Calculated properties

Formula	System	Functional	Remark	Log10 of the backward rate constant in s⁻¹ (300 °C, per site at unit coverages)
reaction HCl* → Cl* + H* on Si-terminated tetragonal MoSi2(112) precovered with 4.8 Si per nm²	simulation cell of 1.24 nm² in the surface plane	harmonic transition-state theory on rev-vdW-DF2	this method missed its lab check on clean surfaces' barriers; an adsorbed state may be short-lived	-2.0
reaction RuF* → Ru* + F* on Ru(0001) precovered with 9.8 NH per nm²	simulation cell of 1.02 nm² in the surface plane	harmonic transition-state theory on r2SCAN+rVV10//rev-vdW-DF2	the same calculation in rev-vdW-DF2 missed its lab check on clean surfaces' barriers; the layer rearranges into a higher form than its reference, and a lower one may exist; the barrier may be too high, as the path starts above the reactants' lowest state	7.0
the reaction AlHI* → AlH* + I* on Mo(110)	-	harmonic transition-state theory on r2SCAN+rVV10//rev-vdW-DF2	the same calculation in rev-vdW-DF2 missed its lab check on barriers	8.5
the reaction SiClI3* → SiI3* + Cl* on Si/Ti-terminated C54-TiSi2(131) (axes a < b < c)	-	harmonic transition-state theory on RPBE//rev-vdW-DF2	it probably has a faster way to split; only an estimate, as no saddle converged; a reactant or product has no intact minimum	-3.5
*CH₃OH + *F → *CH₃O + *HF on Ir(111)	-	harmonic transition-state theory on optB88-vdW//rev-vdW-DF2	the same calculation in rev-vdW-DF2 missed its lab check on barriers	12.9
reaction CuCl* + Al* → AlCl* + Cu* on Al-terminated θ-CuAl2(001)	-	harmonic transition-state theory on RPBE//rev-vdW-DF2	the surface itself rearranges; the saddle is only one stage's, and another may be higher; DFT didn't follow the whole path	11.7
surface reaction Al(CH₃)₃F(ads) + RhF₅(ads) → Al(CH₃)₂F(ads) + Rh(CH₃)F₅(ads) on Rh(111)	-	harmonic transition-state theory on optB88-vdW//rev-vdW-DF2	the same calculation in rev-vdW-DF2 missed its lab check on barriers; only an estimate, as no saddle converged; further bonds break past the saddle	0.1
the reaction Co(cyclo[CCHCHCHCH])* → Co* + cyclo[CCHCHCHCH]* on Co/Si-terminated CoSi(100) precovered with 15.4 Si per nm²	1.17 nm² cell	harmonic transition-state theory on r2SCAN+rVV10//rev-vdW-DF2	the same calculation in rev-vdW-DF2 missed its lab check on clean surfaces' barriers; the surface itself rearranges; the layer rearranges into a higher form than its reference, and a lower one may exist; the barrier may be too high, as the path starts above the reactants' lowest state; the saddle has no imaginary mode on a rigid slab; the slab's lower magnetic state isn't used	-8.4
the reaction AlH(CH3)2* + Ti(CH3)Cl3* → AlH(CH3)2Cl* + Ti(CH3)Cl2* on Al-terminated γ-TiAl(110)	-	harmonic transition-state theory on rev-vdW-DF2	this method missed its lab check on barriers; a bond is so stretched that an adsorbate may be little more than its pieces	7.5